Relaxed structures from a DFT study of interstitial O near the interface of Al2O3 on Al0.25Ga0.75N(0001)

They can include metastable forms and reference structures, such as a clean host or a free molecule. Learned potentials proposed many of the starting structures, and made any amorphous part.

A periodic cell (Al71Ga56H4N75O80), relaxed in r2SCAN:
286
Lattice="11.4785 0 0 -0.4415 11.47 0 -0.3357 -0.4538 23.5157" pbc="T T T"
N 3.49 0.888 0.02
N 5.575 3.179 0.041
N 8.717 2.399 0.149
N 2.527 4.002 0.128
N 10.943 4.799 0.113
N 7.837 5.497 0.066
N 0.8 10.095 0.062
N 0.354 1.685 0.195
N 4.709 6.291 0.205
N 6.917 8.596 0.191
N 6.533 0.165 0.318
N 1.731 7.084 0.278
N 10.035 7.85 0.328
N 3.947 9.331 0.257
N 9.111 10.924 0.335
Al 5.172 1.46 0.729
Ga 2.179 2.18 0.724
Ga 10.469 3.007 0.741
Ga 7.345 3.721 0.687
Ga 4.32 4.465 0.77
Ga 1.215 5.257 0.803
Ga 9.563 6.006 0.805
Ga 6.535 6.766 0.783
Al 3.484 7.576 0.842
Ga 0.349 8.358 0.848
Ga 2.563 10.624 0.761
Ga 10.954 11.342 0.807
Al 8.278 0.722 0.883
Ga 8.662 9.096 0.904
Al 5.662 9.839 0.865
N 5.165 1.394 2.672
N 2.145 2.171 2.702
N 10.503 2.969 2.693
N 7.389 3.729 2.687
N 4.307 4.492 2.731
N 6.511 6.803 2.737
N 3.391 7.564 2.726
N 2.544 10.67 2.722
N 10.94 11.375 2.749
N 8.23 0.685 2.762
N 1.227 5.309 2.758
N 9.594 6.022 2.756
N 0.38 8.317 2.786
N 8.713 9.096 2.82
N 5.652 9.896 2.752
Al 6.494 0.186 3.345
Al 3.438 0.932 3.334
Ga 0.353 1.702 3.346
Ga 5.632 3.193 3.319
Ga 2.538 3.979 3.34
Ga 4.741 6.289 3.349
Ga 8.725 2.478 3.354
Ga 10.925 4.748 3.357
Ga 7.817 5.506 3.358
Al 1.673 7.061 3.356
Ga 10.058 7.812 3.379
Ga 6.941 8.582 3.41
Ga 3.861 9.366 3.35
Ga 0.799 10.122 3.397
Ga 9.155 10.896 3.394
N 6.511 0.18 5.246
N 1.654 7.068 5.245
N 3.404 0.893 5.25
N 0.3 1.727 5.304
N 8.774 2.477 5.314
N 5.64 3.212 5.278
N 2.528 3.985 5.304
N 10.887 4.708 5.308
N 7.79 5.548 5.311
N 4.782 6.32 5.306
N 10.022 7.845 5.33
N 3.83 9.387 5.303
N 0.816 10.14 5.343
N 9.164 10.843 5.348
N 6.978 8.563 5.362
Ga 8.276 0.682 5.928
Ga 5.17 1.431 5.913
Ga 2.088 2.175 5.919
Al 10.495 2.963 5.941
Ga 7.409 3.735 5.922
Ga 4.326 4.51 5.874
Ga 1.172 5.294 5.867
Ga 9.581 6.035 5.913
Al 6.513 6.809 5.917
Ga 3.416 7.581 5.916
Ga 0.332 8.342 5.933
Al 8.722 9.091 5.932
Ga 5.622 9.869 5.921
Al 2.545 10.632 5.931
Ga 11.379 -0.073 5.965
N 4.263 4.487 7.824
N 1.167 5.293 7.802
N 6.508 6.806 7.807
N 8.739 9.106 7.829
N 2.565 10.605 7.831
N -0.061 -0.032 7.926
N 8.282 0.707 7.886
N 5.159 1.446 7.865
N 2.062 2.224 7.902
N 10.502 2.911 7.858
N 7.44 3.699 7.874
N 9.583 6.03 7.857
N 3.418 7.611 7.873
N 0.328 8.339 7.882
N 5.574 9.873 7.869
Al 2.495 4.021 8.231
Ga 4.736 6.282 8.437
Ga 6.95 8.617 8.447
Ga 6.502 0.187 8.512
Ga 3.399 0.922 8.531
Al 8.754 2.445 8.466
Ga 5.628 3.233 8.465
Ga 10.875 4.738 8.476
Ga 7.817 5.525 8.476
Ga 1.652 7.065 8.488
Ga 10.042 7.805 8.506
Al 3.848 9.366 8.481
Ga 0.802 10.11 8.54
Ga 9.192 10.89 8.504
Al 0.345 1.705 8.555
O 2.173 4.372 9.926
N 8.83 2.433 10.35
N 5.736 3.234 10.393
N 7.782 5.539 10.429
N 4.762 6.238 10.359
N 6.934 8.694 10.383
N 3.861 9.358 10.378
N 6.476 0.184 10.47
N 3.416 0.787 10.494
N 0.346 1.691 10.515
N 10.767 4.719 10.47
N 1.652 7.097 10.48
N 10.048 7.772 10.458
N 0.844 10.066 10.509
N 9.223 10.881 10.451
N 3.01 3.666 10.896
Ga 7.495 3.69 10.939
Ga 0.999 5.381 10.933
Ga 5.144 1.505 11.027
Ga 6.489 6.875 10.979
Ga 3.485 7.552 10.995
Ga 8.737 9.116 11.013
Al 5.588 9.897 11.007
Ga 8.287 0.67 11.079
Al 10.486 2.927 11.055
Al 4.591 4.528 11.109
Al 2.572 10.536 11.126
Ga -0.064 -0.178 11.2
Ga 2.128 2.055 11.201
Ga 9.478 6.041 11.181
Ga 0.311 8.31 11.16
H 8.325 0.651 12.613
O 1.153 4.953 12.705
O 6.596 7.377 12.74
O 5.312 9.915 12.745
O 7.413 3.314 12.773
O 4.982 4.806 12.841
O 3.881 7.442 12.798
O 9.079 8.962 12.835
O 4.76 2.033 12.859
O 10.447 2.955 12.884
O 2.581 10.756 12.918
O 8.987 6.117 13.021
O -0.248 10.729 13.008
O 1.846 2.269 13.119
O 0.244 7.854 13.052
Al 8.153 7.662 13.576
Al 5.77 3.361 13.658
Al 0.554 3.504 13.68
Al 5.313 8.308 13.718
Al 8.823 2.833 13.779
Al 4.052 6.006 13.834
Al 0.864 6.351 13.795
Al 4.154 10.759 13.869
Al 3.365 2.141 14.026
Al 10.585 9.177 13.971
Al 1.154 11.146 14.19
O 8.735 1.269 14.65
O -0.353 5.371 14.612
O 2.437 6.12 14.653
O 5.602 0.397 14.835
Al 9.346 5.71 14.798
O 6.975 8.574 14.779
O 4.163 3.538 14.853
O 4.242 9.316 14.887
O 3.179 0.627 15
O 5.109 6.802 14.96
O 9.608 7.604 14.999
O 0.478 0.769 15.125
O 6.725 2.902 15.125
O 9.059 3.954 15.075
O 0.759 9.626 15.119
O 9.494 10.181 15.144
Al 10.201 0.428 15.299
O 0.854 3.352 15.423
Al 7.091 1.079 15.469
O 7.537 5.852 15.538
Al 8.018 9.545 15.87
Al 6.527 7.24 16.034
Al 7.524 4.143 16.204
Al -0.112 4.743 16.339
Al 4.56 0.739 16.379
Al 2.376 6.337 16.424
O 7.305 11.017 16.451
Al 0.566 1.93 16.586
Al 4.37 3.857 16.598
Al 4.045 9.024 16.575
O 2.532 8.088 16.739
O 10.325 1.281 16.815
O 9.759 5.696 16.84
Al 1.006 9.102 16.775
O 0.759 6.138 16.884
Al 9.661 7.474 16.919
O 8.001 8.167 17.002
O 6.177 1.339 17.068
O 3.832 2.255 17.131
O 5.946 4.423 17.242
O 5.331 7.955 17.249
O 3.284 5.106 17.301
O 10.823 8.775 17.309
O 3.981 10.653 17.322
O -0.198 3.416 17.572
O 8.503 3.707 17.689
Al 7.184 0.295 17.971
O 1.533 1.332 18.018
Al 9.625 2.392 17.979
O 1.583 9.804 18.362
Al 9.086 5.256 18.575
O 8.5 1.123 18.688
Al 3.263 2.228 18.809
O 9.735 7.126 18.884
Al 5.075 7.582 18.963
Al 10.285 9.207 18.983
Al 1.535 -0.09 19.11
Al 5.894 4.546 19.064
O 5.917 10.708 19.117
O 2.111 3.594 19.218
Al 2.931 5.22 19.25
O 8.69 10.024 19.213
Al 4.101 10.57 19.234
O -0.62 10.922 19.185
O 4.652 5.919 19.317
O 3.751 8.732 19.281
Al 0.288 3.37 19.353
O 1.693 6.563 19.368
O 3.412 0.523 19.482
O 10.578 2.062 19.504
O 4.786 3.19 19.529
O 10.646 4.846 19.518
Al 1.955 8.367 19.532
Al 9.864 0.393 19.579
O 7.53 5.131 19.583
Al -0.172 6.579 19.707
Al 7.121 9.595 19.732
O 6.507 8.004 19.819
O 0.13 8.435 19.962
O 1.589 -0.346 21.024
O 6.706 1.985 21.218
O 0.548 3.531 21.231
O 3.041 5.038 21.181
O 3.992 10.531 21.206
O 9.299 0.526 21.302
O 3.402 2.204 21.436
Al 5.22 2.848 21.416
O 5.79 4.672 21.42
O 2.052 8.586 21.354
O 8.928 3.764 21.473
Al 7.586 5.045 21.518
O 10.824 6.295 21.47
O 7.238 9.672 21.504
Al 3.186 0.377 21.555
O 8.019 6.84 21.613
O 4.823 7.555 21.602
O 10.02 9.198 21.621
Al 0.476 9.516 21.63
Al 10.587 4.468 21.71
Al 8.326 2.033 21.768
Al 2.239 3.556 21.762
Al 6.625 7.99 21.764
Al 4.467 5.809 21.853
Al 3.673 8.921 21.91
Al 9.626 7.462 22.017
Al 8.747 10.394 22.034
H 0.016 1.206 22.689
H 6.224 -0.308 22.808
H 1.359 6.651 22.773

A periodic cell (Al71Ga56H4N75O80, charge +2, net moment 2 μB), relaxed in r2SCAN:
286
Lattice="11.4785 0 0 -0.4415 11.47 0 -0.3357 -0.4538 23.5157" pbc="T T T"
N 3.501 0.892 0.027
N 2.536 3.999 0.131
N 10.938 4.788 0.107
N 7.836 5.491 0.074
N 0.798 10.094 0.06
N 0.365 1.681 0.201
N 8.721 2.393 0.175
N 4.705 6.287 0.215
N 6.919 8.582 0.193
N 6.536 0.145 0.339
N 1.729 7.079 0.277
N 10.033 7.848 0.324
N 3.948 9.33 0.252
N 9.112 10.923 0.342
N 5.608 3.162 0.47
Ga 2.183 2.177 0.743
Al 5.158 1.359 0.821
Ga 10.485 2.998 0.751
Ga 7.441 3.742 0.774
Ga 4.267 4.518 0.839
Ga 1.203 5.255 0.803
Ga 9.571 6.011 0.806
Ga 6.538 6.763 0.797
Al 3.476 7.583 0.846
Ga 0.346 8.355 0.847
Ga 2.556 10.614 0.759
Ga 10.954 11.337 0.813
Al 8.281 0.709 0.905
Ga 8.662 9.092 0.908
Al 5.665 9.816 0.874
N 5.162 1.366 2.732
N 2.149 2.168 2.717
N 10.507 2.964 2.703
N 7.407 3.728 2.745
N 6.512 6.795 2.747
N 3.39 7.562 2.73
N 2.542 10.666 2.722
N 8.231 0.679 2.78
N 4.298 4.495 2.78
N 1.226 5.303 2.76
N 9.596 6.018 2.759
N 0.381 8.311 2.785
N 8.713 9.09 2.822
N 5.652 9.884 2.759
N 10.941 11.371 2.753
Ga 5.634 3.184 3.343
Al 6.505 0.163 3.375
Al 3.424 0.918 3.362
Ga 0.353 1.694 3.355
Ga 8.741 2.46 3.382
Ga 2.522 3.974 3.368
Ga 10.925 4.745 3.366
Ga 7.826 5.517 3.384
Ga 4.743 6.301 3.371
Al 1.671 7.056 3.36
Ga 10.06 7.809 3.381
Ga 6.945 8.576 3.418
Ga 3.859 9.364 3.356
Ga 0.798 10.115 3.398
Ga 9.159 10.886 3.402
N 6.514 0.172 5.266
N 3.397 0.888 5.27
N 0.299 1.722 5.312
N 8.777 2.47 5.334
N 5.64 3.207 5.295
N 2.523 3.982 5.333
N 10.889 4.706 5.322
N 7.791 5.548 5.33
N 4.783 6.321 5.322
N 1.652 7.061 5.253
N 10.021 7.841 5.332
N 3.829 9.385 5.308
N 0.815 10.135 5.345
N 6.978 8.56 5.368
N 9.165 10.838 5.353
Ga 8.279 0.673 5.94
Ga 5.17 1.422 5.918
Ga 2.082 2.166 5.926
Al 10.497 2.958 5.949
Ga 7.412 3.732 5.928
Ga 4.329 4.512 5.876
Ga 1.168 5.295 5.882
Ga 9.583 6.036 5.919
Al 6.515 6.811 5.927
Ga 3.414 7.583 5.918
Ga 0.328 8.341 5.93
Al 8.723 9.087 5.935
Ga 5.622 9.862 5.928
Al 2.541 10.624 5.936
Ga 11.377 -0.08 5.967
N 4.261 4.491 7.832
N 1.174 5.286 7.838
N 6.507 6.809 7.815
N 8.739 9.104 7.831
N 2.56 10.604 7.838
N -0.065 -0.035 7.929
N 8.28 0.702 7.895
N 5.155 1.443 7.871
N 2.057 2.226 7.917
N 10.501 2.908 7.866
N 7.436 3.698 7.882
N 9.583 6.028 7.862
N 3.419 7.615 7.875
N 0.325 8.338 7.88
N 5.573 9.872 7.875
Al 2.496 4.02 8.192
Ga 5.628 3.23 8.443
Ga 4.737 6.292 8.43
Ga 6.952 8.621 8.447
Ga 6.501 0.185 8.511
Ga 3.395 0.918 8.517
Al 8.75 2.44 8.464
Ga 10.864 4.731 8.47
Ga 7.814 5.526 8.472
Ga 1.654 7.079 8.477
Ga 10.04 7.805 8.504
Al 3.849 9.368 8.479
Ga 0.795 10.108 8.535
Ga 9.19 10.885 8.506
Al 0.337 1.697 8.554
O 2.26 4.325 9.98
N 8.813 2.438 10.348
N 5.679 3.239 10.383
N 7.769 5.535 10.427
N 4.761 6.262 10.357
N 6.936 8.705 10.383
N 3.859 9.372 10.375
N 6.472 0.191 10.473
N 3.404 0.82 10.492
N 0.329 1.685 10.52
N 10.771 4.712 10.464
N 1.66 7.097 10.465
N 10.049 7.768 10.456
N 0.84 10.067 10.504
N 9.213 10.878 10.454
N 3.003 3.674 10.942
Ga 7.478 3.688 10.927
Ga 0.96 5.421 10.917
Ga 5.151 1.491 11.042
Ga 6.499 6.899 10.973
Ga 3.484 7.574 11
Ga 8.737 9.113 11.02
Al 5.588 9.902 11.007
Ga 8.284 0.67 11.081
Al 10.471 2.924 11.056
Al 4.667 4.592 11.129
Al 2.565 10.54 11.114
Ga -0.084 -0.202 11.208
Ga 2.074 1.973 11.25
Ga 9.468 6.044 11.174
Ga 0.309 8.314 11.156
H 8.329 0.668 12.614
O 1.237 4.962 12.668
O 6.591 7.375 12.739
O 5.307 9.924 12.742
O 7.393 3.309 12.754
O 4.979 4.819 12.847
O 3.881 7.452 12.798
O 9.079 8.946 12.837
O 4.743 2.037 12.851
O 10.443 2.97 12.874
O 2.57 10.758 12.898
O 8.998 6.115 13.007
O 0.262 7.844 13.036
O -0.253 10.711 13.009
O 1.847 2.324 13.108
Al 8.147 7.648 13.577
Al 5.763 3.353 13.658
Al 0.522 3.569 13.694
Al 5.321 8.326 13.72
Al 8.811 2.824 13.759
Al 4.064 6.028 13.843
Al 0.903 6.359 13.78
Al 4.141 10.768 13.861
Al 3.354 2.142 14.032
Al 10.581 9.149 13.983
Al 1.148 11.117 14.19
O -0.313 5.313 14.548
O 8.74 1.265 14.639
O 2.455 6.124 14.655
O 5.61 0.402 14.817
O 4.166 3.549 14.821
Al 9.38 5.708 14.769
O 6.985 8.583 14.773
O 4.239 9.327 14.883
O 3.183 0.604 14.969
O 9.075 3.954 15.044
O 5.119 6.817 14.965
O 9.669 7.593 14.984
O 0.48 0.758 15.118
O 6.741 2.901 15.106
O 0.762 9.605 15.12
O 9.497 10.172 15.148
Al 10.199 0.418 15.29
O 0.871 3.341 15.424
Al 7.099 1.08 15.46
O 7.571 5.878 15.476
Al 8.019 9.549 15.875
Al 6.546 7.245 16.027
Al 7.555 4.165 16.147
Al 4.577 0.726 16.349
Al -0.097 4.736 16.331
Al 2.383 6.35 16.422
O 7.306 11.023 16.45
Al 0.547 1.924 16.564
Al 4.368 3.866 16.558
Al 4.053 9.031 16.571
O 10.316 1.28 16.808
O 9.778 5.685 16.808
O 0.753 6.159 16.832
O 2.542 8.095 16.754
Al 1.009 9.102 16.783
Al 9.691 7.469 16.901
O 3.811 2.25 17.034
O 8.023 8.152 16.982
O 6.172 1.347 17.057
O 5.953 4.496 17.125
O 5.35 7.978 17.244
O 3.273 5.092 17.29
O 10.826 8.785 17.321
O 3.974 10.664 17.32
O -0.192 3.414 17.569
O 8.493 3.72 17.665
Al 7.18 0.302 17.963
O 1.537 1.309 17.993
Al 9.616 2.399 17.972
O 1.583 9.814 18.375
Al 3.124 2.177 18.641
Al 9.09 5.263 18.559
O 8.479 1.148 18.698
Al 5.912 4.638 18.907
O 9.736 7.103 18.866
Al 5.077 7.611 18.956
Al 10.275 9.215 18.989
Al 1.521 -0.1 19.136
O 5.908 10.731 19.122
O 2.11 3.572 19.201
Al 2.937 5.214 19.224
O 8.677 10.038 19.206
Al 4.091 10.585 19.229
O -0.63 10.928 19.217
O 4.814 3.247 19.323
O 4.662 5.939 19.275
O 1.686 6.553 19.349
O 3.749 8.743 19.285
Al 0.277 3.375 19.358
O 3.416 0.574 19.486
O 10.579 2.059 19.496
O 10.634 4.835 19.525
Al 1.952 8.362 19.53
Al 9.844 0.403 19.587
O 7.509 5.136 19.562
Al -0.178 6.577 19.712
Al 7.11 9.616 19.744
O 6.506 8.019 19.821
O 0.123 8.431 19.961
O 1.612 -0.325 21.035
Al 5.198 2.889 21.016
O 3.056 5.032 21.147
O 0.567 3.533 21.231
O 3.994 10.538 21.197
O 9.251 0.535 21.305
O 2.05 8.589 21.349
O 6.609 1.984 21.36
O 5.756 4.612 21.449
O 3.537 2.259 21.485
O 8.897 3.745 21.467
Al 7.563 5.03 21.517
O 10.812 6.286 21.469
O 7.229 9.674 21.515
Al 3.225 0.397 21.563
O 8.005 6.821 21.611
O 4.821 7.538 21.601
O 10.01 9.2 21.616
Al 0.477 9.522 21.631
Al 10.577 4.455 21.701
Al 8.286 2.03 21.802
Al 2.263 3.565 21.767
Al 6.622 7.986 21.763
Al 4.462 5.797 21.866
Al 3.675 8.919 21.899
Al 9.616 7.457 22.013
Al 8.739 10.396 22.042
H 0.032 1.205 22.695
H 6.21 -0.313 22.828
H 1.353 6.649 22.772

A periodic cell (Al71Ga56H4N75O80), relaxed in r2SCAN:
286
Lattice="11.4785 0 0 -0.4415 11.47 0 -0.3357 -0.4538 23.5157" pbc="T T T"
N 3.485 0.878 0.021
N 5.566 3.172 0.041
N 2.521 3.997 0.13
N 10.941 4.794 0.112
N 7.831 5.492 0.07
N 0.794 10.087 0.064
N 0.35 1.681 0.192
N 8.717 2.398 0.154
N 4.703 6.286 0.202
N 6.911 8.591 0.189
N 6.529 0.163 0.313
N 1.73 7.079 0.278
N 10.032 7.842 0.335
N 3.943 9.326 0.257
N 9.104 10.919 0.328
Al 5.167 1.452 0.729
Ga 2.176 2.174 0.722
Ga 10.471 3.005 0.745
Ga 7.341 3.715 0.688
Ga 4.313 4.463 0.768
Ga 1.211 5.253 0.803
Ga 9.563 5.997 0.809
Ga 6.529 6.762 0.78
Al 3.481 7.571 0.843
Ga 2.559 10.618 0.761
Ga 10.948 11.337 0.798
Al 8.276 0.718 0.877
Ga 0.348 8.35 0.851
Ga 8.658 9.091 0.901
Al 5.658 9.837 0.859
N 5.168 1.393 2.672
N 2.152 2.167 2.696
N 10.514 2.969 2.699
N 7.393 3.726 2.684
N 4.314 4.49 2.725
N 6.519 6.798 2.734
N 3.397 7.56 2.729
N 5.656 9.895 2.745
N 2.55 10.669 2.721
N 10.946 11.372 2.74
N 8.235 0.683 2.754
N 1.237 5.304 2.755
N 9.608 6.012 2.762
N 0.393 8.307 2.791
N 8.721 9.093 2.817
Al 6.5 0.185 3.339
Al 3.442 0.932 3.335
Ga 0.365 1.697 3.345
Ga 8.732 2.475 3.343
Ga 5.635 3.193 3.317
Ga 2.547 3.974 3.336
Ga 4.749 6.283 3.349
Ga 3.867 9.365 3.345
Ga 10.949 4.746 3.373
Ga 7.828 5.502 3.352
Al 1.684 7.046 3.366
Ga 10.068 7.807 3.373
Ga 6.946 8.581 3.398
Ga 0.806 10.119 3.388
Ga 9.162 10.897 3.382
N 6.525 0.183 5.239
N 3.411 0.9 5.252
N 0.322 1.723 5.302
N 8.787 2.476 5.3
N 5.648 3.215 5.274
N 2.554 3.976 5.288
N 10.936 4.706 5.335
N 7.816 5.546 5.307
N 4.8 6.316 5.306
N 1.678 7.039 5.26
N 10.044 7.843 5.325
N 6.991 8.566 5.346
N 3.844 9.39 5.297
N 0.834 10.135 5.333
N 9.179 10.849 5.333
Ga 8.29 0.684 5.92
Ga 5.181 1.433 5.902
Ga 2.104 2.195 5.941
Al 10.509 2.952 5.927
Ga 7.42 3.73 5.903
Ga 4.327 4.508 5.888
Ga 1.239 5.26 5.929
Ga 9.613 6.029 5.905
Al 6.535 6.811 5.896
Ga 3.438 7.585 5.913
Ga 0.365 8.334 5.913
Al 8.738 9.097 5.904
Ga 5.638 9.873 5.911
Al 2.559 10.638 5.922
Ga -0.082 -0.078 5.954
N 10.506 2.893 7.832
N 4.288 4.501 7.831
N 6.546 6.817 7.782
N 8.762 9.119 7.792
N 2.586 10.617 7.823
N -0.042 -0.046 7.915
N 8.295 0.711 7.88
N 5.171 1.452 7.853
N 2.07 2.237 7.923
N 7.45 3.695 7.855
N 1.283 5.235 7.9
N 9.637 6.02 7.856
N 3.45 7.631 7.868
N 0.385 8.33 7.856
N 5.598 9.882 7.859
Ga 5.643 3.24 8.442
Ga 10.95 4.7 8.434
Ga 7.839 5.517 8.425
Ga 4.775 6.306 8.412
Ga 10.086 7.839 8.434
Ga 6.984 8.628 8.424
Ga 6.513 0.2 8.503
Ga 3.407 0.931 8.514
Al 0.342 1.696 8.538
Al 8.761 2.451 8.46
Al 2.592 3.978 8.478
Ga 1.697 7.059 8.5
Al 3.873 9.387 8.473
Ga 0.83 10.105 8.53
Ga 9.207 10.893 8.493
N 8.788 2.471 10.347
N 4.8 6.288 10.332
N 5.621 3.28 10.38
N 2.671 3.995 10.395
N 10.93 4.666 10.389
N 7.827 5.525 10.381
N 10.112 7.826 10.365
N 6.974 8.709 10.354
N 3.877 9.425 10.373
N 9.235 10.891 10.437
N 6.471 0.215 10.466
N 3.377 0.905 10.486
N 0.312 1.7 10.492
N 1.715 7.037 10.482
N 0.877 10.063 10.5
Ga 9.622 6.02 10.835
Ga 7.421 3.711 10.939
Ga 1.253 5.209 10.895
Ga 6.543 6.879 10.944
Ga 5.133 1.526 11.042
Al 4.404 4.574 10.989
Ga 3.524 7.605 10.976
Ga 8.776 9.116 11.011
Al 5.628 9.909 10.983
Ga 8.296 0.685 11.07
Ga 2.092 2.247 11.073
Al 10.461 2.941 11.054
Ga 0.37 8.277 11.138
Al 2.576 10.615 11.123
Ga -0.04 -0.16 11.162
H 8.331 0.638 12.599
O 1.075 5.014 12.721
O 9.511 6.441 12.654
O 6.692 7.379 12.694
O 5.399 9.883 12.726
O 7.315 3.309 12.765
O 4.736 4.77 12.752
O 3.93 7.48 12.773
O 9.097 9.022 12.849
O 4.706 2.046 12.855
O 10.367 3.012 12.889
O 2.634 10.798 12.925
O 1.846 2.455 12.99
O -0.2 10.791 12.976
O 0.26 7.944 13.064
O 8.512 5.682 13.438
Al 5.672 3.391 13.639
Al 8.259 7.619 13.574
Al 0.472 3.585 13.695
Al 5.399 8.254 13.69
Al 8.736 2.886 13.816
Al 3.974 6.038 13.805
Al 0.729 6.38 13.802
Al 4.217 10.677 13.808
Al 10.631 9.299 13.903
Al 3.292 2.201 13.995
Al 1.604 -0.249 14.21
O 8.661 1.261 14.611
O 11.038 5.31 14.643
O 2.367 6.189 14.624
O 5.503 0.388 14.809
O 6.998 8.501 14.778
O 4.117 3.567 14.857
O 5.142 6.73 14.904
O 4.296 9.268 14.862
O 3.039 0.757 15.032
O 9.527 7.502 15.043
O 0.404 0.832 15.053
O 6.642 2.893 15.105
Al 9.245 5.61 15.112
O 0.756 9.706 15.131
O 9.5 10.185 15.129
Al 10.14 0.453 15.27
O 8.996 3.833 15.254
Al 7.018 1.057 15.419
O 0.885 3.361 15.424
O 7.479 5.76 15.847
Al 8.021 9.522 15.845
Al 6.506 7.213 16.058
Al 7.409 4.024 16.332
Al 4.478 0.758 16.354
Al -0.071 4.725 16.365
Al 2.352 6.372 16.396
O 7.257 10.99 16.387
Al 4.033 9.029 16.55
Al 0.547 1.922 16.564
Al 4.299 3.857 16.608
O 2.51 8.119 16.713
O 10.297 1.277 16.796
Al 0.986 9.132 16.775
O 9.778 5.679 16.921
O 0.742 6.164 16.864
O 6.137 1.316 17.03
Al 9.633 7.479 16.966
O 7.988 8.205 17.038
O 3.792 2.26 17.158
O 5.289 7.926 17.234
O 5.861 4.309 17.327
O 3.242 5.135 17.291
O 10.809 8.774 17.315
O 3.932 10.657 17.289
O -0.208 3.403 17.575
O 8.458 3.679 17.79
Al 7.154 0.264 17.919
O 1.49 1.314 18.007
Al 9.6 2.37 17.975
O 1.563 9.805 18.373
Al 9.049 5.233 18.618
O 8.474 1.077 18.651
Al 3.263 2.227 18.844
O 9.713 7.138 18.912
Al 5.048 7.566 18.958
Al 10.266 9.201 18.997
Al 1.507 -0.09 19.112
Al 5.853 4.52 19.128
O 5.886 10.683 19.075
O 2.091 3.589 19.217
Al 2.89 5.226 19.248
O 8.673 10.014 19.234
Al 4.069 10.561 19.213
O -0.644 10.915 19.193
O 4.615 5.907 19.33
O 3.728 8.722 19.268
Al 0.265 3.347 19.356
O 1.66 6.564 19.365
O 3.385 0.515 19.48
O 10.54 2.049 19.502
O 10.63 4.838 19.537
Al 1.933 8.367 19.535
Al 9.83 0.374 19.575
O 4.762 3.155 19.585
O 7.492 5.143 19.614
Al -0.193 6.578 19.722
Al 7.094 9.585 19.718
O 6.481 7.992 19.811
O 0.115 8.435 19.974
O 1.568 -0.353 21.029
O 6.697 1.978 21.235
O 0.529 3.506 21.232
O 3.008 5.037 21.185
O 3.976 10.523 21.195
O 9.275 0.52 21.3
O 3.37 2.187 21.448
Al 5.203 2.826 21.447
O 5.768 4.663 21.423
O 2.041 8.579 21.357
O 8.913 3.763 21.477
Al 7.569 5.044 21.533
O 10.813 6.292 21.481
O 7.208 9.669 21.494
Al 3.167 0.363 21.557
O 8.005 6.84 21.621
O 4.808 7.55 21.601
O 10.002 9.191 21.628
Al 0.461 9.509 21.634
Al 10.576 4.462 21.706
Al 8.319 2.031 21.772
Al 2.219 3.547 21.765
Al 4.443 5.804 21.848
Al 6.608 7.985 21.759
Al 3.662 8.917 21.909
Al 9.614 7.457 22.025
Al 8.723 10.385 22.024
H 0.011 1.207 22.686
H 6.22 -0.309 22.803
H 1.359 6.647 22.773
